We ran G0W0@ωB97X-D3(BJ)//ωB97X-D3(BJ) on gaseous ZrF4(PH3) (name: tetrafluoro(phosphine)zirconium) (remark: not checked against measurements) and found that its vertical ionization energy from occupied level 1 (counted from the HOMO, degenerate levels as one) is 11.8 eV, its vertical ionization energy from occupied level 2 (counted from the HOMO, degenerate levels as one) is 14.5 eV, its vertical ionization energy from occupied level 3 (counted from the HOMO, degenerate levels as one) is 14.7 eV, its vertical ionization energy from occupied level 4 (counted from the HOMO, degenerate levels as one) is 15.1 eV, its vertical ionization energy from occupied level 5 (counted from the HOMO, degenerate levels as one) is 15.3 eV and its vertical ionization energy from occupied level 6 (counted from the HOMO, degenerate levels as one) is 15.6 eV. We ran LDA on r²SCAN+rVV10 geometries on a freestanding Hf0.5Zr0.5O2 membrane with (100) faces and 6 cation layers, derived from the polar oIII polymorph (Pca2_1) (polar axis c, Hf and Zr in alternating planes, 1×2 cell, bare, doped with 1 Mg for Hf and 1 O vacancy per 51 Å² cell, dopants in the outermost cation layer at the face with the lower vacuum level before doping) (remark: the same calculation in r2SCAN+rVV10 missed its lab check; the doped film is only metastable with the dopants in the middle; includes a rearrangement of a face with the dopants in the middle) and found that its magnesium segregation energy relative to the mid-slab position, negative values favorable is -1.436 eV per Mg. We ran HSE06 on r²SCAN+rVV10 geometries on the polar Pca2₁ phase of Hf0.5Zr0.5O2 with 3.12 cat.% Ba and compensating vacancies on 1.56% of O sites ((001) film, +2% biaxial strain, Zr16Hf15BaO63 SQS cell, homogeneous polarization switching via the tetragonal phase) (remark: not checked against measurements; the tetragonal structure is no minimum here, so the path may pass by others) and found that its barrier height for polarization switching is 40.9 meV per formula unit. We ran RPBE ΔSCF on r²SCAN+rVV10 geometries on an N atom (in NH2; bonded to 2 H, and to 2 Al of the surface) of the adsorbed product of the step NH3 → NH2* + H* (NH3 dissociates at a bond to H) on bare Al(111) (coverage 0.91 per nm²) (remark: its lab check passed, but had no case like this; the product may have lower forms) and found that its binding energy of the N 1s photoemission line (zero at the Fermi level, calibrated using one measured line) is 398.53 eV. When a V_O defect in the vicinity of the interface between a-Al2O3 and the (11-20) surface of ZnO (5.3 Å into the amorphous Al2O3 from interface 1, total charge 0, reaction: the O vacancy + H2 → 2 H on its cations) is calculated with r²SCAN+rVV10 + transition-state theory with a kT/h prefactor (remark: one path at one site in one model; not checked against measurements), the log10 of the ZPE-corrected forward rate constant in s⁻¹ at 125 °C is 5.6, the log10 of the ZPE-corrected forward rate constant in s⁻¹ at 400 °C is 8.8, the base-10 logarithm of the reverse rate constant (s⁻¹) including zero-point energy at 125 °C is -8.9 and the base-10 logarithm of the reverse rate constant (s⁻¹) including zero-point energy at 400 °C is 0.3. We ran r²SCAN-D4//ωB97X-D3(BJ) on the gas-phase dissociative ionization e⁻ + Pt(MeCp)HMe2 → PtHMe2 + MeCp⁺ + 2 e⁻ (remark: not checked against measurements; a ground state's spin is unsure) and found that its minimum energy thermochemically required for the reaction at 0 K is 10.98 eV. When [TeF2(OH)3]- (solvent: water) (singlet, square-pyramidal) is calculated with B3LYP-D4/C-PCM with 12 explicit outer waters, the average Te–F bond length is 2.245 angstrom, the d_avg(Te–OH) is 1.997 angstrom, the number of hydrogen bonds donated to outer-sphere water molecules is 3 and the number of H-bonds accepted by the solute from the outer waters is 7. When the reaction Mo(HCl)(NH2)Cl4* → Mo(NH2)Cl4* + HCl* on Mo/N-terminated β-Mo2N(001) is calculated with r²SCAN+rVV10//rev-vdW-DF2 (remark: the same calculation in rev-vdW-DF2 missed its lab check; may include the slab's own magnetism), the activation energy from the adsorbed reactant is 0.04 eV. When the complex formed by an Al dopant on a Si site and a F interstitial defect in 4H-SiC (4H polytype, charge -1, spin 1/2, on the hexagonal site of Si, about C1 symmetry, nucleus: C with 4 Si at 1.88 to 1.89 Å, 2.8 Å from the atom with the most spin) is calculated with DD-PBE0 on HSE06 geometries (remark: this charge is never the stable one), the A_iso(¹³C) is 19.7 MHz, the ¹³C anisotropic hyperfine parameter b (A∥ = a + 2b) is 6.64 MHz and the net spin within the atom's Voronoi cell is 0.061 electrons. When the reaction Se-Se + H2S → Se-SH + H-Se of one molecule with one Se-Se bond in amorphous GeSe2 (at one 2.36 Å bond picked as typical, with the attacked Se bonded to 1 Se and 1 Ge, and the leaving Se to 1 Ge and 1 Se at an angle of 98° to the bond) is calculated with rev-vdW-DF2 on r²SCAN+rVV10 geometries (remark: barely checked against measurements; a learned potential made the glass; other bonds change too; probably about 0.2 eV too low, to judge by coupled cluster on molecules; the highest of 2 saddles), the ΔE‡ (relative to the separated gas molecule and glass) is 1.23 eV and the ΔE‡ relative to the molecule's lowest minimum beside the bond is 1.50 eV. When a surface Hf atom (bonded to 5 O and N, and to F of the adsorbate; 1.1 Å below the adsorbate-free surface's top heavy atom; one of 2 alike) beside reacted hexafluorobutadiene (split into C4F5 (on O) and F (on Hf)) on aminated monoclinic HfO2(001) (bridging NH2: 3.8 nm⁻², bridging OH: 3.8 nm⁻²) (adsorbate coverage of 0.95 per nm²) is calculated with r²SCAN ΔSCF on r²SCAN+rVV10 geometries (remark: its lab check passed, but had no case like this; the surface is metastable, as it has a lower form; other products may be lower; less sure for a transition metal in a compound), the Hf 4f7/2 chemical shift referenced to the substrate's own Hf 4f7/2 line is -0.20 eV, the initial-state component of the Hf 4f7/2 binding energy shift with respect to the substrate line is -0.32 eV and the relaxation contribution to the Hf 4f7/2 chemical shift with respect to the substrate peak is 0.12 eV. When the reactant complex of the gas-phase abstraction Cu(Me-amd) + NH2 → Cu(CH3NC(CH3)NCH2) + NH3 (doublet; Me-amd: N,N'-dimethylacetamidinate) is calculated with ωB97X-D3(BJ), the entropy relative to the separated reactants at 298 K and 1 bar is -148.5 J/(mol K), the length of the additional Cu-N bond between the two reactants is 1.79 angstrom, the Mayer bond order of the additional Cu–N bond between the two reactants is 1.09, the total Hirshfeld charge of the reactant 1 fragment is 0.24 e and the spin density summed over the first reactant's atoms is 0.68.